Calculations on the gas-phase ligand exchange Cu(Me-amd) + SiH3N(CH3)2 → Cu(N(CH3)2) + SiH3N(C(CH3)(NCH3))(CH3) (Me-amd: N,N'-dimethylacetamidinate) with r2SCAN-D4//ωB97X-D3(BJ) (remark: not checked against measurements) yield a heat of reaction ΔH at 298 K of 60.3 kJ/mol.
With LAK on r2SCAN geometries, we obtain for a Zn atom (bonded to 4 O; 3.56 Å from the defect) at interstitial H (charge +1; as a hydroxyl; nearest metals In at 2.6 Å, Zn at 2.6 Å, Ga at 2.7 Å, In at 2.8 Å and Zn at 2.8 Å) in underdense amorphous InGaZnO$_4$ of density 5.24 g/cm³ (remark: such values missed their lab check; a learned potential made the glass) a C_Q(⁶⁷Zn) of 27.2 MHz.
Calculations on the reaction hfac* + H2O2* → Hhfac* + OOH* on Rh(111) (Hhfac: hexafluoroacetylacetone (enol), hfac: hexafluoroacetylacetonate) with optB88-vdW//rev-vdW-DF2 (remark: not checked against measurements; a bond is so stretched that an adsorbate may be little more than its pieces) yield a ΔE of reaction with adsorbates at infinite separation of -0.18 eV.
With r2SCAN ΔSCF on HSE06 geometries, we obtain for a Si atom (bonded to 3 O at 1.62 to 1.63 Å and 1 Si at 2.40 Å; 1.3 Å from the defect's centre; 2.4 Å into the amorphous SiO2 from the interface) at an O vacancy (charge 0; 1.4 Å into the amorphous SiO2 from the interface) in a stack of SiO2 on Si(001) (remark: atoms' shifts narrowly missed their lab check; one small model of the interface; the frozen core made Si's shifts 12% too large in test molecules) a Si 2p binding energy shift with respect to the same atom without the defect of -0.90 eV.